| compound | case | method | remark | result |
|---|---|---|---|---|
| amorphous indium zinc oxide with an atomic In:Zn ratio of 1:1 | O atom (bonded to 2 In and 2 Zn; 3.74 Å from the defect) at an O vacancy with one H 2.3 Å away (charge -1; as H on metal; the missing O was bonded to 1 In and 3 Zn; the metals nearest to the vacant site are In at 1.5 Å, Zn at 1.7 Å, Zn at 1.9 Å, Zn at 2.4 Å and Zn at 3.4 Å) | HSE06 on r2SCAN geometries | such values missed their lab check; a learned potential made the glass; it may ionize in a larger cell; metals trap two of the electrons, and in HSE06 such forms are almost never as stable as charge +1 | NQCC C_Q for ¹⁷O 3.73 MHz |
| amorphous InGaZnO_x (In/Ga/Zn molar ratio 4/1/1) | O atom (bonded to 2 In and 1 Ga; 3.04 Å from the defect) at an O vacancy holding one H (charge +1; as H on metal; the missing O was bonded to 3 In; nearest metals In at 2.1 Å, In at 2.3 Å, In at 2.5 Å, In at 3.1 Å and In at 3.2 Å) | DFT (r2SCAN) | such values missed their lab check; a learned potential made the glass | NQCC C_Q for ¹⁷O 4.72 MHz; asymmetry η_Q of the quadrupole coupling tensor 0.72 |
| amorphous In-Ga-Zn oxide (In:Ga:Zn = 1:1:2) | O atom (bonded to 2 In and 2 Zn; 3.78 Å from the defect) at interstitial H (charge -1; as a hydroxyl; nearest metals Zn at 2.5 Å, Zn at 2.5 Å, Zn at 2.7 Å, Ga at 2.8 Å and In at 3.1 Å) | LAK on r2SCAN geometries | such values missed their lab check; a learned potential made the glass; it may ionize in a larger cell; metals trap two of the electrons, and in HSE06 such forms are almost never as stable as charge +1; includes a lasting rearrangement of the glass | NQCC C_Q for ¹⁷O -1.87 MHz |
| amorphous gallium zinc oxide with an atomic Ga:Zn ratio of 2:1 | O atom (bonded to 1 Ga and 3 Zn; 3.45 Å from the defect) at an O vacancy with one H 3.0 Å away (charge -1; as H on metal; the missing O was bonded to 2 Ga and 2 Zn; the metals nearest to the vacant site are Ga at 1.1 Å, Ga at 1.7 Å, Zn at 2.5 Å, Ga at 3.2 Å and Zn at 3.4 Å) | DFT (r2SCAN) | such values missed their lab check; a learned potential made the glass; metals trap two of the electrons; includes a lasting rearrangement of the glass; the sign means little, as η is near 1 | NQCC C_Q for ¹⁷O 3.69 MHz; asymmetry η_Q of the quadrupole coupling tensor 0.94 |